Computed values

Q: What does r2SCAN+rVV10//rev-vdW-DF2 give for the elementary step HCl* + O* ⟶ OH* + Cl* on O-precovered Ru(0001) at 9.8 O per nm² (1.02 nm² surface supercell) (remark: the same calculation in rev-vdW-DF2 missed its lab check on clean surfaces' barriers)?
A: The ETS − EIS, with the reactants adsorbed separately as the initial state is 0.06 eV and the reverse activation energy relative to the separately adsorbed products is 0.94 eV.

Q: What does r2SCAN+rVV10//rev-vdW-DF2 give for the reaction Rh(acac)(cod)* + O* → Rh(cyclo[CH2CH2CHCHCH2CHCHCH])(acac)* + OH* on Rh(111) precovered with 7.6 O per nm² (1.57 nm² cell, acac: acetylacetonate, cod: 1,5-cyclooctadiene) (remark: the same calculation in rev-vdW-DF2 missed its lab check on clean surfaces' barriers; the layer rearranges into a higher form than its reference, and a lower one may exist; the layer has a lower arrangement that the search missed; the search may have missed a lower arrangement of the layer; the slab's lower magnetic state isn't used)?
A: The ETS − EIS, with the reactants adsorbed separately as the initial state is 1.95 eV.

Task: estimate the r2SCAN+rVV10//rev-vdW-DF2 result for the reaction H2O2* + Cl* → OOH* + HCl* on Ir(111) precovered with 7.8 Cl per nm² (1.03 nm² cell) (remark: the same calculation in rev-vdW-DF2 missed its lab check on clean surfaces' barriers; the layer rearranges into a higher form than its reference, and a lower one may exist; the barrier may be too high, as the path starts above the reactants' lowest state; the saddle has no imaginary mode on a rigid slab; the search may have missed a lower arrangement of the layer; the saddle is mainly another motion than the bond's breaking; a reactant or product has no intact minimum).
Answer: ETS − EIS, with the reactants adsorbed separately as the initial state 1.30 eV

Task: estimate the optB88-vdW//rev-vdW-DF2 result for the reaction NH₃* + Cl* → NH₂* + HCl* on Mo(321) precovered with 7.2 Cl per nm² (1.11 nm² surface supercell) (remark: the same calculation in rev-vdW-DF2 missed its lab check on clean surfaces' barriers; the barrier may be too high, as the path starts above the reactants' lowest state; the layer rearranges into a higher form than its reference, and a lower one may exist).
Answer: ETS − EIS, with the reactants adsorbed separately as the initial state 2.02 eV and reverse activation energy relative to the separately adsorbed products 0.71 eV